hexagonal C (0001) on top of hexagonal Ti (0001)
functional: r2SCAN+rVV10
work of separation: 2.05 J/m²
shortest distance across: 2.20 Å
contact potential: -0.434 eV

cubic Nb<sub>3</sub>Ge (100) on top of cubic Nb<sub>3</sub>Sn (100)
functional: r2SCAN+rVV10
work of separation: 4.83 J/m²
shortest distance across: 2.53 Å
contact potential: 0.356 eV

bcc Na (110) on top of perovskite Ti<sub>3</sub>AlC (110), coincidence cell 3
functional: r2SCAN+rVV10
work of separation: 1.36 J/m²
shortest distance across: 2.50 Å
contact potential: -0.683 eV

cubic OsSi (110) on top of cubic ZnSe (110)
functional: r2SCAN+rVV10
work of separation: 1.44 J/m²
shortest distance across: 2.35 Å
interface dipole: 0.784 eV